First-principles data

The (1 0 1) face of samarium cobalt boride SmCo₂B₂ [#139] (6.6 Å film) was studied in PBEsol, where its density of states within about 0.2 eV of the Fermi level equals 2.107 states/eV per atom, its spin polarisation near the Fermi level equals 80.10 % and its largest spin moment on one atom equals 5.545 μB.

The (100) surface of Hf2PdCu2 [P4/mbm] (13.6 Å film) was studied in r2SCAN+D3(BJ)-ATM, where its density of states within about 0.2 eV of the Fermi level equals 0.776 states/eV per atom.

Within BEEF-vdW, the (112̄0) face of Nb₄AlC₂P [#187] (4.8 Å film) is found to have a density of states within about 0.2 eV of the Fermi level of 0.660 states/eV per atom.

The (1 0 1) face of rhodium cobalt phosphide RhCoP [#129] (9.0 Å film) was studied in PBEsol, where its density of states within about 0.2 eV of the Fermi level equals 0.976 states/eV per atom, its spin polarisation near the Fermi level equals -12.19 % and its largest spin moment on one atom equals 0.761 μB.

Within r2SCAN, a (001) film of Sr-Mg-Zn compound SrMgZn (about 8 Å thick (on the ordered crystal's own axes)) is found to have a density of states within about 0.2 eV of the Fermi level of 0.803 states/eV per atom.

The (100) surface of CoGe2 [C2/m] (3.6 Å film) was studied in PBEsol (remark: doubtful), where its density of states within about 0.2 eV of the Fermi level equals 0.841 states/eV per atom.

The (100) surface of BaAu [Pnma] (16.5 Å film) was studied in HSE06, where its density of states within about 0.2 eV of the Fermi level equals 0.627 states/eV per atom.

The (110) surface of RhSn4 [I41/acd] (8.9 Å film) was studied in r2SCAN+D3(BJ)-ATM, where its density of states within about 0.2 eV of the Fermi level equals 0.358 states/eV per atom.

Within HSE06, the (112̄0) face of Fe-Pd compound FePd₃ [#166] (8.2 Å film) (remark: doubtful: the cells may be in different spin or electronic states, so their differences needn't come from the stated change) is found to have a density of states within about 0.2 eV of the Fermi level of 0.324 states/eV per atom, a spin polarisation near the Fermi level of -32.22 % and a largest spin moment on one atom of 3.490 μB.

the Mg-Zn compound Mg₅Zn [#155] was studied in HISS, where its density of states within about 0.2 eV of the Fermi level equals 0.286 states/eV per atom.

The (10-11) surface of FeRh4Si2 [R-3m] (10.4 Å film) was studied in rMS-RPBEl, where its density of states within about 0.2 eV of the Fermi level equals 0.514 states/eV per atom, its spin polarisation near the Fermi level equals -0.93 % and its largest spin moment on one atom equals 3.166 μB.

Within r2SCAN, the (1 1 0) face of vanadium tungsten germanide VWGe₄ [#123] (6.9 Å film) is found to have a density of states within about 0.2 eV of the Fermi level of 0.602 states/eV per atom, a spin polarisation near the Fermi level of -6.41 % and a largest spin moment on one atom of 2.196 μB.

The (0 0 1) face of Pd-Al compound Pd₆Al₅ [#71] (6.4 Å film) was studied in r2SCAN+rVV10+SOC (remark: doubtful), where its density of states within about 0.2 eV of the Fermi level equals 0.388 states/eV per atom.

the Mn-Fe-Ni compound Mn₅Fe₂Ni₃ [#123] was studied in r2SCAN (remark: doubtful: it relaxed to a cell whose proportions differ from the given one's by over 8%), where its density of states within about 0.2 eV of the Fermi level equals 0.452 states/eV per atom, its spin polarisation near the Fermi level equals -43.96 %, its shear modulus (Hill average) equals 79.56 GPa, its Young's modulus (Hill average) equals 200.7 GPa, its elastic constant C11 equals 242.8 GPa and its elastic constant C12 equals 89.21 GPa.

Within PBEsol, the (1 1 0) face of Hf-Nb-Mn-Co compound HfNbMnCo [#216] (4.3 Å film) is found to have a density of states within about 0.2 eV of the Fermi level of 1.197 states/eV per atom, a spin polarisation near the Fermi level of -19.16 % and a largest spin moment on one atom of 1.121 μB.

Within N12, the (1 0 0) face of FeSb₂O₆ [#136] (7.0 Å film) is found to have a density of states within about 0.2 eV of the Fermi level of 0.206 states/eV per atom and a largest spin moment on one atom of 3.591 μB.

IrCu3 [P63/mmc] was studied in r2SCAN+D3(BJ), where its density of states within about 0.2 eV of the Fermi level equals 0.874 states/eV per atom.

A (10-10) film of scandium zirconium nitride ScZr₂N₃ (about 11 Å thick ({211} on the underlying cubic axes), with P for the outermost N) was studied in r2SCAN, where its density of states within about 0.2 eV of the Fermi level equals 0.417 states/eV per atom.

The (1 1 0) face of Sc-Hf-Cu compound Sc₃HfCu₂ [#123] (9.0 Å film) was studied in r2SCAN, where its density of states within about 0.2 eV of the Fermi level equals 1.026 states/eV per atom.

Within LDA, the (10-10) surface of UCuGa [P63/mmc] (15.8 Å film) is found to have a density of states within about 0.2 eV of the Fermi level of 1.544 states/eV per atom, a spin polarisation near the Fermi level of 30.18 % and a largest spin moment on one atom of 1.568 μB.

Within r2SCAN, the (11-20) surface of BaMgAuAg [R3m] (4.7 Å film) is found to have a density of states within about 0.2 eV of the Fermi level of 0.352 states/eV per atom.

Within HSE06, the (112̄0) face of Pt-Ni-Cu-Al compound PtNi₃Cu₂Al₄ [#156] (8.0 Å film) is found to have a density of states within about 0.2 eV of the Fermi level of 0.360 states/eV per atom.

Within HSE06, ZrTaCSn [#164] is found to have a density of states within about 0.2 eV of the Fermi level of 0.317 states/eV per atom.

Within HSE06, a (11-20) film of calcium lanthanum silver germanide Ca₂LaAg₂Ge₂ (about 11 Å thick (on the ordered crystal's own axes)) is found to have a density of states within about 0.2 eV of the Fermi level of 0.380 states/eV per atom.